Simulation summary

## Y3AgCd2 [P-3m1]
MACE-MPA-0 (machine-learned potential) results
G_Hill: 27.56 GPa
Young's modulus E in the Hill approximation: 71.10 GPa
elastic stiffness c11: 100.2 GPa
elastic stiffness c12: 39.23 GPa
elastic stiffness c13: 29.84 GPa
elastic stiffness c33: 110.0 GPa

## Ga7AlAs2Sb6 [Pm]
PET-MAD-S 1.6 (machine-learned potential) results
formation energy per atom: -0.28 eV atom⁻¹

## HfCuSn [P-62m]
DFT-r2SCAN results
remark: doubtful: the k-mesh, or the interpolation on it, may be too coarse
average DOS within approximately ±0.2 eV of the Fermi level: 0.422 states/eV per atom

## laitakarite (Bi4Se3), -1% biaxial strain parallel to (10-10)
r2SCAN+D3(BJ) results
theoretical band gap: 0.00 eV

## Ge2S5 [C2/m]
DFT-PBEsol results
theoretical band gap: 0.95 eV

## TlH2N [P2_1/m], +1.5% biaxial strain parallel to (001)
r2SCAN+rVV10 results
remark: doubtful: a label or description may not fit the structure that was computed
atomic volume: 13.5 A^3/atom

## Sc2InS [R-3m], uniaxial [1-100] strain of -3%
DFT-PBEsol results
average DOS within approximately ±0.2 eV of the Fermi level: 0.496 states/eV per atom
average Fermi velocity: 4.053 10⁵ m/s
strain energy per atom: 5.729 meV per atom
uniaxial stress (tension positive): -3.060 GPa

## CI2Se4 [Pna2_1]
rVV10 results
remark: doubtful: it relaxed to a cell whose proportions differ from the given one's by over 8%
CBM effective mass: 0.44 mₑ